DFT results

[r2SCAN+rVV10] Pb1 Te1 (P6_3/mmc): modulus of elasticity in shear = 24 GPa, modulus of elasticity = 61 GPa [expt.: Pb1 Te1 (Fm-3m): Young's modulus = 54.1 GPa (300 K, ultrasonic pulse-echo); Pb1 Te1 (cubic, Fm-3m): shear modulus = 22 GPa (polycrystal, 293 K)]
[DD-RSH-CAM with spin-orbit coupling] As1 Hg1 Mo1 P1 Se2 (P3m1): calculated DD-RSH-CAM Eg(min. direct) − Eg(fundamental) = 0.00 eV
[r2SCAN's bands fitted to HSE06's (with spin-orbit coupling)] Cl5 Cu1 Te1 (P4/n): band gap used in the calculation (HSE06 with spin-orbit coupling) = 1.31 eV
[r²SCAN] Er1 Hg1 Pd1 (P-62m): r2SCAN electron-phonon resistivity at 300 K in the lowest-resistivity direction = 44.52 μΩ-cm, maximum-to-minimum directional resistivity ratio from the r²SCAN functional = 1.10, phonon-limited resistivity at 77 K from the Ziman formula (r2SCAN) = 10.45 μΩ-cm, r2SCAN phonon-limited TCR at 300 K = 0.341 % per K, Drude relaxation time at 300 K = 7.3 fs, plasma energy ħω_p (r2SCAN) = 3.76 eV